r2SCAN run on Ru3Cu2NiAl6 [Cmmm], -3.6% strain along [010], no Poisson relaxation finished: average nearest-neighbor distance = 2.485 angstrom, minimum first-shell coordination distance d_min of Ru = 2.466 angstrom, largest Ru–ligand distance in the first coordination shell = 2.978 angstrom
PBEsol run on YSc2In2N5 [Immm], (100) in-plane biaxial strain of +1% finished: a = 3.271 angstrom, b-axis length = 4.721 angstrom, unit-cell parameter c = 16.31 angstrom, calculated density = 6.309 g/cm³, average nearest-neighbor distance = 2.280 angstrom, minimum first-shell coordination distance d_min of N = 2.243 angstrom
MACE-MPA-0 (machine-learned potential) run on SnSi3O8 [Fmm2] (remark: without LO-TO splitting) finished: top zone-centre optical mode = 1154 cm-1
r²SCAN+rVV10 run on Zn2GaAl3O8 [Cm], on the lattice of Zn2InAl3O8 finished: calculated minimum direct band gap = 2.502 eV
MACE-MPA-0 (machine-learned potential) run on LiHfZr2 [Pmm2], +1.5% strain along [001], no Poisson relaxation finished: E(ε) − E(0) = 1.225 meV/atom, uniaxial tensile stress (negative in compression) = 1.250 GPa
r2SCAN run on WNb2Mo3Co7 [R3m], (11-20) in-plane biaxial strain of +0.75% (remark: doubtful) finished: cell volume per atom = 13.3 Å³ per atom
PBEsol run on InAl2GaP3Sb [P1] finished: average electron effective mass = 0.13 mₑ
SevenNet-0 (machine-learned potential) run on YSc6InN8 [C2/m], +2.4% uniaxial strain along [001] finished: cell volume per atom = 12.2 Å³ per atom
PBE0 run on ordered Sc0.75In0.25N [Cmmm] finished: calculated VBM–CBM gap = 2.53 eV
PET-OMat-S (machine-learned potential) run on TiVCSn [P3m1] finished: formation energy per atom = 0.09 eV per atom
LDA run on ordered WS1.25Te0.75 [Pm] (remark: doubtful: it includes the strain energy of another functional's geometry) finished: formation energy per atom = -0.63 eV per atom
PBE+D3(BJ) run on CuScF2Cl2 [P4mm] finished: cell volume per atom = 16.6 Å³ per atom
PBE run on Ta2TiAl9 [Fmmm] finished: calculated density = 5.653 g/cm³, average nearest-neighbor distance = 2.715 angstrom, a = 5.451 angstrom, b-axis length = 8.604 angstrom, unit-cell parameter c = 16.35 angstrom, average distance from the Ti site to its 12 nearest neighbors = 2.828 angstrom
AM05 run on VMnZn6 [P4/mmm], (001) in-plane biaxial strain of -1.6% (remark: doubtful) finished: near-Fermi-level density of states (DOS, window half-width ≈ 0.2 eV) = 0.420 states/eV per atom, spin polarisation in the vicinity of the Fermi level = 1.56 %, largest atomic spin magnetic moment = 2.390 Bohr magnetons
PBE run on CoB [Cmcm], +2.4% strain applied along the [100] axis finished: a = 2.929 angstrom, b-axis length = 7.150 angstrom, unit-cell parameter c = 3.008 angstrom, calculated density = 7.352 g/cm³, average nearest-neighbor distance = 1.945 angstrom, minimum first-shell coordination distance d_min of B = 1.825 angstrom; vs experimental value: unstrained CoB (Pnma): density = 7.25 g/cm³ (single crystal, 291 K, specific gravity)
optB88-vdW run on ReSSe [R3m] (remark: doubtful: it includes the strain energy of another functional's geometry) finished: formation energy per atom = -0.23 eV per atom